[RPBE on r²SCAN+rVV10 geometries] one W atom on a free-standing trigonal-prismatic (1H) MoS₂ monolayer with two adjacent S top-bottom pairs missing (remark: not checked against measurements; leaving the opening costs more; at its deepest site the atom has taken the place of one Mo, which it pushed off): penetration barrier through the sheet from the most stable site = 2.21 eV
[HSE06+rVV10 on r²SCAN+rVV10 geometries] isolated Ta atom on suspended defect-free single-layer 2H-WSe₂, strained 6% biaxially in tension (remark: not checked against measurements): penetration barrier through the sheet from the most stable site = 5.47 eV
[RPBE on r²SCAN+rVV10 geometries] one Ga atom on free-standing monolayer 1H-MoSe2 with a vacancy of one Mo and three of its Se neighbours (cut from the upper face) (remark: not checked against measurements; leaving the opening costs more): penetration barrier through the sheet from the most stable site = 0.70 eV